First-principles data

When an In atom (bonded to 5 O at 2.06 to 2.34 Å) in amorphous InGaZnO4 generated with a cooling rate of 3 K/ps (defect-free, quenched sample 5) is calculated with r2SCAN with semicore states (remark: such values missed their lab check, which had only other elements; a learned potential made the glass), the ¹¹⁵In quadrupolar coupling constant C_Q is 420 MHz. We ran r2SCAN meta-GGA on an In atom (bonded to 6 O at 2.13 to 2.32 Å) (the higher in coupling of 2 such) in indium zinc oxide (amorphous, 5 In per 1 Zn) (defect-free, quenched sample 1) (remark: such values missed their lab check, which had only other elements; a learned potential made the glass) and found that its ¹¹⁵In quadrupolar coupling constant C_Q is -150 MHz and its asymmetry ηQ of the quadrupole coupling tensor is 0.58.